Simulation summary

* LiIn2S3Br (space group Ima2): r2SCAN+rVV10 mass density 4.27 g/cc, energy relative to competing phases 15 meV per atom, atomization energy per atom 3.54 eV atom⁻¹
* monoclinic rubidium potassium zinc iodide (RbKZnI4) (space group P21/m): r2SCAN+rVV10 mass density 4.01 g/cc, energy relative to competing phases 0 meV per atom, atomization energy per atom 2.61 eV atom⁻¹
* orthorhombic tungsten iridium carbide (W15IrC16) (space group Fmm2): DFT-r2SCAN mass density 15.69 g/cc, energy relative to competing phases 70 meV per atom, atomization energy per atom 7.87 eV atom⁻¹, density of states at the Fermi level 0.15 per eV per atom
* orthorhombic La3Cu4Sn4 intermetallic (space group Immm): DFT-r2SCAN mass density 7.55 g/cc, energy relative to competing phases 7 meV per atom, atomization energy per atom 4.26 eV atom⁻¹, density of states at the Fermi level 0.25 per eV per atom
* tetragonal Pd5InAl2 intermetallic (space group I4/mmm): DFT-r2SCAN mass density 9.65 g/cc, energy relative to competing phases 2 meV per atom, atomization energy per atom 4.52 eV atom⁻¹, density of states at the Fermi level 0.36 per eV per atom
* orthorhombic ytterbium manganese oxide (YbMnO3) (space group Pnma): r2SCAN+U mass density 8.37 g/cc, energy relative to competing phases 25 meV per atom, density of states at the Fermi level 0.65 per eV per atom
* tetragonal calcium copper silicide (CaCu4Si3) (space group P4/mmm): DFT-r2SCAN mass density 5.19 g/cc, energy relative to competing phases 60 meV per atom, atomization energy per atom 4.21 eV atom⁻¹, density of states at the Fermi level 0.33 per eV per atom
* fcc Cu, without spin polarization: r2SCAN+rVV10 mass density 9.34 g/cc, atomization energy per atom 4.13 eV atom⁻¹, density of states at the Fermi level 0.283 per eV per atom [measured: Cu (Fm-3m): density 8.93 g/cm³ (wire); Cu (fcc, Fm-3m): cohesive energy 3.49 eV per atom]
* monoclinic Ce4Te3S4 (space group C2/m): r2SCAN+rVV10 mass density 5.21 g/cc, energy relative to competing phases 27 meV per atom, atomization energy per atom 5.38 eV atom⁻¹
* α-PbO2 (space group Pbcn): r2SCAN+rVV10 mass density 9.79 g/cc, atomization energy per atom 3.96 eV atom⁻¹, density of states at the Fermi level 0.018 per eV per atom [measured: density 9.8 g/cm³ (α, columbite, X-ray density); PbO2 (tetragonal, P42/mnm): cohesive energy 3.3235 eV per atom (0 K)]
* monoclinic Y15CoO16(O2)8 (space group Cm): DFT-r2SCAN mass density 5.21 g/cc, energy relative to competing phases 50 meV per atom, atomization energy per atom 6.34 eV atom⁻¹
* Ni2Mn3O8 (space group Pmn21): r2SCAN+U+rVV10 mass density 5.31 g/cc, energy relative to competing phases 43 meV per atom
* tetragonal Cd5OS4 (space group I-4): r2SCAN+rVV10 mass density 5.13 g/cc, energy relative to competing phases 44 meV per atom, atomization energy per atom 3.03 eV atom⁻¹
* monoclinic calcium bismuth scandium oxide (Ca2BiScO6) (space group P21/c): DFT-r2SCAN mass density 5.56 g/cc, energy relative to competing phases -25 meV per atom, atomization energy per atom 5.44 eV atom⁻¹
* rhombohedral Rb2Ca(CO3)2 (space group R-3m): DFT-r2SCAN mass density 3.41 g/cc, energy relative to competing phases -23 meV per atom, atomization energy per atom 5.42 eV atom⁻¹
* orthorhombic Ni3Sn intermetallic (space group Pmmn): DFT-r2SCAN mass density 9.72 g/cc, energy relative to competing phases 13 meV per atom, density of states at the Fermi level 0.57 per eV per atom
* rhombohedral lead praseodymium iodide (PbPr2I2) (space group R-3m): r2SCAN+rVV10 mass density 6.36 g/cc, energy relative to competing phases -42 meV per atom
* hexagonal europium aluminum oxide (EuAl12O19) (space group P63mc): DFT-r2SCAN mass density 4.38 g/cc, energy relative to competing phases -6 meV per atom, atomization energy per atom 6.41 eV atom⁻¹
* Zr5CuSn3 (space group P63/mcm): r2SCAN+rVV10 mass density 7.72 g/cc, energy relative to competing phases -17 meV per atom, atomization energy per atom 5.56 eV atom⁻¹, density of states at the Fermi level 0.73 per eV per atom
* cubic MgIr7 intermetallic (space group Fm-3m): DFT-r2SCAN mass density 19.95 g/cc, energy relative to competing phases -15 meV per atom, atomization energy per atom 6.60 eV atom⁻¹, density of states at the Fermi level 0.73 per eV per atom
* tetragonal ZrGeO4 (space group I41/a): r2SCAN+rVV10 mass density 6.06 g/cc, energy relative to competing phases -15 meV per atom, atomization energy per atom 6.45 eV atom⁻¹
* trigonal PdPtBi2 intermetallic (space group P-3m1): r2SCAN+rVV10 mass density 13.28 g/cc, energy relative to competing phases -7 meV per atom, atomization energy per atom 4.21 eV atom⁻¹, density of states at the Fermi level 0.49 per eV per atom
* orthorhombic calcium gallium oxide (Ca3Ga4O9) (space group Cmm2): DFT-r2SCAN mass density 4.24 g/cc, energy relative to competing phases -5 meV per atom, atomization energy per atom 5.27 eV atom⁻¹
* monoclinic Zn2Si2As3P (space group C2): DFT-r2SCAN mass density 4.42 g/cc, energy relative to competing phases 3 meV per atom